[DFT (r2SCAN)] Mn2Fe3Ge [I41/amd], (001) surface: ΔE_O* (r2SCAN) = -1.377 eV
[r2SCAN+rVV10] kesterite-type Cu₂MgSe₄Sn, (211) face: γ_surf = 0.6 J m⁻²